{"formula": "Y2Tc", "sg": "I4/mcm", "xc": "PBE", "E_f [eV/atom]": 0.01}
{"formula": "RbAcTe2", "sg": "R-3m", "xc": "r2SCAN+rVV10", "E_f [eV/atom]": -1.76}
{"formula": "AcPdBi", "sg": "P6_3/mmc", "xc": "r2SCAN", "E_f [eV/atom]": -1.03}
{"formula": "CeZrSb", "sg": "P4/nmm", "xc": "r2SCAN+rVV10", "E_f [eV/atom]": -0.90}
{"formula": "BaLaCuO4", "sg": "P4/nmm", "xc": "r2SCAN", "E_f [eV/atom]": -2.40}
{"formula": "CaLu2Se4", "sg": "R-3m", "xc": "HSE06+D3", "E_f [eV/atom]": -2.10}
{"formula": "Sr2CeO4", "sg": "Pbam", "xc": "r2SCAN+U", "E_f [eV/atom]": -3.40}
{"formula": "Ni2SbTe2", "sg": "Amm2", "xc": "r2SCAN", "E_f [eV/atom]": -0.23}
{"formula": "La3Co4Ge2Si2", "sg": "Immm", "xc": "r2SCAN", "E_f [eV/atom]": -0.56}
{"formula": "PbSb2F12", "sg": "P-1", "xc": "r2SCAN+rVV10", "E_f [eV/atom]": -2.56}
{"formula": "Ba2CaScSi2", "sg": "P-4m2", "xc": "PBE", "E_f [eV/atom]": -0.40}
{"formula": "CaMgSi2O6", "sg": "P1", "xc": "r2SCAN", "E_f [eV/atom]": -3.14, "experimental value": "CaMgSi2O6 (diopside, C2/c): formation enthalpy = -765.4 kcal/mol (298 K)"}
{"formula": "La2RuSiAs", "sg": "P4/nmm", "xc": "r2SCAN", "E_f [eV/atom]": -1.22}
{"formula": "Bi2ZnO4", "sg": "Pbcn", "xc": "r2SCAN+D4", "E_f [eV/atom]": -1.33}
{"formula": "LuTeBr", "sg": "C2/m", "xc": "r2SCAN+D4", "E_f [eV/atom]": -1.76}
{"formula": "KZn4P3", "sg": "R-3m", "xc": "r2SCAN+rVV10", "E_f [eV/atom]": -0.40}
{"formula": "MgIn2Se4", "sg": "R-3m", "xc": "HSE06+D3", "E_f [eV/atom]": -0.88}
{"formula": "CsSn2", "sg": "P-3m1", "xc": "PBE", "E_f [eV/atom]": -0.20}
{"formula": "ScRhAs", "sg": "P-62m", "xc": "PBE", "E_f [eV/atom]": -1.11}
{"formula": "BaGa2SiTe6", "sg": "C2/c", "case": "without spin polarization", "xc": "r2SCAN+rVV10", "E_f [eV/atom]": -0.64}
{"formula": "half-Heusler LiCdAs", "xc": "r2SCAN+rVV10", "E_f [eV/atom]": -0.57}
{"formula": "Ag2Cd3Cl8", "sg": "R-3m", "xc": "r2SCAN+rVV10", "E_f [eV/atom]": -1.10}
{"formula": "La(OH)2Br", "sg": "P21/m", "xc": "r2SCAN", "E_f [eV/atom]": -2.22}
{"formula": "CuGaI2", "sg": "P-3m1", "xc": "HSE06+D3", "E_f [eV/atom]": -0.24}